Simulation summary

When AuNi4 (space group Immm, #71) is calculated with MACE-MPA-0 (machine-learned potential), the lowest optical phonon at the zone centre (negative if imaginary) is 95.38 cm⁻¹. We ran PBEsol on Ni2GeSe4 (space group Fd-3m) and found that its lowest optical phonon at the zone centre (negative if imaginary) is 70.96 cm⁻¹. We ran MACE-MPA-0 (machine-learned potential) on Zn5Se4Te (space group I4/mmm) and found that its lowest optical phonon at the zone centre (negative if imaginary) is -34.07 cm⁻¹. When Cu2Ga2Sn (space group P-3m1, #164) is calculated with r2SCAN, the lowest optical phonon at the zone centre (negative if imaginary) is 62.90 cm⁻¹. We ran MACE-MPA-0 (machine-learned potential) on In2GaPSb2 (space group I-4m2, #119) and found that its lowest optical phonon at the zone centre (negative if imaginary) is 51.31 cm⁻¹. We ran r²SCAN+D3(BJ) on CsScH2P2O8 (space group P2_1/c, #14) (under uniaxial strain of +3% in the [100] direction) and found that its lowest optical phonon at the zone centre (negative if imaginary) is 37.38 cm⁻¹, its mean electronic relative permittivity is 2.734 and its long-wavelength refractive index (mean over directions) is 1.654. When Hg4P6N12O (space group I-43m, #217) is calculated with LDA, the lowest optical phonon at the zone centre (negative if imaginary) is 58.29 cm⁻¹. When Sc3Ti3Rh4In6 (space group Amm2, #38) is calculated with MACE-MPA-0 (machine-learned potential), the lowest optical phonon at the zone centre (negative if imaginary) is 63.26 cm⁻¹.